Computed values

ωB97X-D3(BJ) gives gaseous C2F5CN (name: pentafluoropropionitrile) a shortest C-F bond length of 1.328 Å, a longest C-F bond length of 1.345 Å, a shortest C-C bond length of 1.483 Å, a longest C-C bond length of 1.556 Å and a C-N bond length of 1.146 Å.
ωB97X-D3(BJ) gives gaseous C6F14 (name: perfluorohexane) a shortest C-F bond length of 1.336 Å, a longest C-F bond length of 1.349 Å and a C-C bond length of 1.564 Å.
ωB97X-D3(BJ) gives gaseous CF3CH=CF2⁻ (doublet, anion of: 1,1,3,3,3-pentafluoropropene) a shortest C-F bond length of 1.373 Å, a longest C-F bond length of 1.406 Å, a shortest C-C bond length of 1.425 Å, a longest C-C bond length of 1.448 Å and a C-H bond length of 1.084 Å.
ωB97X-D3(BJ) gives gaseous CHF=CF⁻ (singlet, anion of: 1,2-difluorovinyl radical) a shortest C-F bond length of 1.409 Å, a longest C-F bond length of 1.428 Å, a C-C distance of 1.339 Å and a C-H bond length of 1.084 Å.
ωB97X-D3(BJ) gives gaseous n-C3F7I (name: heptafluoro-1-iodopropane) a shortest C-F bond length of 1.331 Å, a longest C-F bond length of 1.345 Å, a C-C bond length of 1.559 Å and a C-I bond length of 2.132 Å.
ωB97X-D3(BJ) gives gaseous CF3COOH⁺ (doublet, cation of: trifluoroacetic acid) a shortest C-F bond length of 1.282 Å, a longest C-F bond length of 1.291 Å, a C-C distance of 1.845 Å, a shortest C-O bond length of 1.177 Å, a longest C-O bond length of 1.274 Å and a O-H bond length of 0.981 Å.